Computed values

## BaSrMgP2 (Cmc21)
r²SCAN+SOC results
n_i(900 K): 1.3e+16 per cm³

## orthorhombic CdZnTeSe (I212121, no. 24)
HSE06+SOC results
n_i(900 K): 2.5e+15 per cm³